Computed values

## zircon-type hafnium silicate, N-vacancy pair (N<sub>O</sub>–V<sub>O</sub>), charge state +2, Cs symmetry
PBEsol at r²SCAN's lattice results
d(N–Si) at the defect: 1.762 Å

## zinc-blende GaP (space group F-43m), N on P's site next to Si on Ga's site, charge -1, Cs symmetry
PBEsol at r²SCAN's lattice results
N–Si bond length at the defect (64-site supercell, single k-point): 1.742 Å

## zincblende indium phosphide, N-Si pair (N<sub>P</sub>–Si<sub>In</sub>), +1 charge state, C_3v configuration
r2SCAN results
N–Si bond length at the defect (64-site supercell, single k-point): 1.793 Å
total spin magnetic moment: 0 μ_B